According to r2SCAN+rVV10, orthorhombic antipolar ZrO2 (space group No. 61, Pbca) containing magnesium on 3.12% and tungsten on 3.12% of its cation sites (stress-free, one quasi-random Zr30MgWO64 cell) has an effective coordination number of O of 3.4 and a mean bond length of O of 2.136 Å.
According to PBEsol on HSE06 geometries, the titanium-yttrium pair (Ti_Al–Y_Al) in wurtzite AlN (charge -1, spin 1, about Cs symmetry, nucleus: Ti with 5 N at 2.04 to 2.69 Å, part of the defect and with the most spin) (remark: not checked against measurements) has a quadrupole coupling eQVzz/h of ⁴⁷Ti of 5.06 MHz.
At the HSE06 ΔSCF on r2SCAN geometries level, an In atom (neighbours O at 2.05, 2.12, 2.14, 2.18 and 2.24 Å; nearest metal Zn at 2.93 Å) in amorphous ternary oxide containing indium and zinc in a mole ratio of 1 to 3 (defect-free, quenched sample 6) (remark: not checked against measurements; a learned potential made the glass) shows a core-level In 3d binding-energy shift (relative to its element's mean in the defect-free film) of -0.03 eV.
At the PBEsol ΔSCF on r2SCAN+rVV10 geometries level, a Si atom (in SiH3; bonded to 3 H, and to C of the surface) of reacted SiH4 (split into SiH3 (on C) and H (on Si)) on non-passivated (11-20) surface of 4H-SiC (coverage 0.93 per nm²) (remark: not checked against measurements; other products may be lower) shows a core-level Si 2p3/2 binding-energy shift (relative to Si bonded to 4 H in gaseous SiH4) of -0.70 eV.
According to detailed balance with unit sticking on rev-vdW-DF2, Hf(CH3O)(MeCp)2(CH3) adsorbed on Si-terminated HfSi(210) (axes b < c < a) (remark: this method missed its lab check on binding energies) has a log10 of the desorption rate constant in s⁻¹ (200 °C) of 2.0, a log10 of the desorption rate constant in s⁻¹ (300 °C) of 5.3 and a log10 of the desorption rate constant in s⁻¹ (400 °C) of 7.7.
At the r2SCAN-D4//ωB97X-D3(BJ) level, the reactant complex of the gas-phase ligand exchange SiH(CH3)2(N(CH3)2) + BH3 → SiH2(CH3)(N(CH3)2) + BH2CH3 (singlet) (remark: not checked against measurements) shows an enthalpy at 298 K relative to the separated reactants of -145.5 kJ/mol.
According to HSE06 on r2SCAN geometries, an H atom (neighbours Zn at 1.64 Å (which has 3 O), In at 2.18 Å (5 O); nearest O at 2.56 and 2.60 Å) at interstitial H (charge -1; as H on metal; nearest metals Zn at 1.6 Å, In at 2.2 Å, Zn at 2.4 Å, Zn at 3.1 Å and In at 3.3 Å) in amorphous ternary oxide containing indium and zinc in a mole ratio of 1 to 2 (remark: such values missed their lab check, which had only other elements; a learned potential made the glass; usually not the lowest form at this charge) has a quadrupole coupling C_Q of ²H of 0.043 MHz and a field-gradient asymmetry η of 0.41.
At the TASK level, a Ga dangling bond (backed by two As and one O) with added O near the interface of Al2O3 on cation-terminated In0.5Ga0.5As(001) (0.4 Å into the In0.5Ga0.5As from interface 1, the upper cation-terminated (001) face of In0.5Ga0.5As against Al2O3) (remark: one site in one model; shallow levels aren't counted; a lower structure may be missing; the passivant also bonds to other atoms; includes a wider rearrangement of the stack) shows a stable charge across the gap of In0.5Ga0.5As of -1 e.
According to r2SCAN, silicon at the Σ13 (431)[-111] symmetric tilt boundary of face-centered cubic Cu (one solute atom per 0.98 nm²) (remark: not checked against measurements) has a free-surface segregation energy from a substitutional site in bulk Cu (negative if bound) (solute left where the cleavage finds it) of -0.46 eV.
According to HSE06 on r2SCAN geometries, an O atom (bonded to 3 Ga; 2.66 Å from the defect) at an O vacancy with one H 2.4 Å away (charge -1; as H on metal; the missing O was bonded to 1 Ga and 2 Zn; the metals nearest to the vacant site are Ga at 1.4 Å, Zn at 1.6 Å, Zn at 1.7 Å, Ga at 3.3 Å and Ga at 3.4 Å) in amorphous ternary oxide containing gallium and zinc in a mole ratio of 1 to 1 (remark: such values missed their lab check; a learned potential made the glass; metals trap two of the electrons) has a quadrupole coupling C_Q of ¹⁷O of 5.96 MHz.
According to rev-vdW-DF2, the dissociation of adsorbed N2O to adsorbed N2 and O on Ir(111) with 3.1 preadsorbed acetylacetonate ligands per nm² (1.61 nm² cell, acac: acetylacetonate) (remark: not checked against measurements; an adsorbed state may be short-lived; the layer rearranges into a lower form than its reference; the layer has a lower arrangement that the search missed; the search may have missed a lower arrangement of the layer) has a reaction energy (each species adsorbed separately) of -1.48 eV.
According to PW6B95-D3(BJ)//ωB97X-D3(BJ), gas-phase ligand exchange between BH2CH3 and SiH4 to form BH3 and SiH3CH3 (remark: not checked against measurements) has an activation enthalpy at 298 K (from separated reactants, singlet path) of 60.2 kJ/mol.
At the PBEsol ΔSCF on r2SCAN geometries level, the aluminum-tantalum pair (Al_Hf–Ta_Hf) in monoclinic HfO2 in P21/c (charge 0, atom: O with 1 Al at 2.02 Å, 1 Ta at 2.05 Å and 1 Hf at 2.13 Å, 2.0 Å from the defect) (remark: such values missed their lab check) shows a core-level O 1s binding-energy shift (relative to the same site in the perfect crystal) of 0.02 eV and a core-level O 1s binding-energy shift (relative to the mean over O's sites in the perfect crystal) of -0.21 eV.
According to HISS, a hydrogen interstitial defect (H_i) in cubic BN in F-43m (net spin 1 μB at charge 0 and 0 μB at charge -1, in a metastable form at charge 0) has a mass-weighted displacement ΔQ between the charge states (0/-1) of 1.53 amu^½ Å and a largest displacement of an atom between the charge states (0/-1) of 0.43 Å.
At the r2SCAN+rVV10 level, a shorted capacitor of polar (Pca21) Hf0.5Zr0.5O2 (001) between O-ended IrO2(100) electrodes (8 cation planes thick, ordered alloy, rutile IrO2 strained to fit the film, abrupt single-domain model, polarization counted from cubic fluorite, with 1/2 N added for each outermost cation at its top interface, polarized away from the top interface, planes counted from the interface that the polarization points away from) (remark: not checked against measurements; an electrode reconstructed) shows a density of states at the Fermi level in cation plane 7 of 0.0025 per eV per cation and a density of states at the Fermi level in cation plane 8 of 0.044 per eV per cation.
According to PBEsol, an ordered alloy with B substituting for 1 of 8 In atoms in InP in F-43m (neutral In7BP8 cell of symmetry F-43m, in tension along [111], other stresses relaxed) (remark: the structure may change to another form before the highest stress) has a true tensile stress (at 21.9% tensile strain) of 10.7 GPa and a true tensile stress (at 24.4% tensile strain) of 10.4 GPa.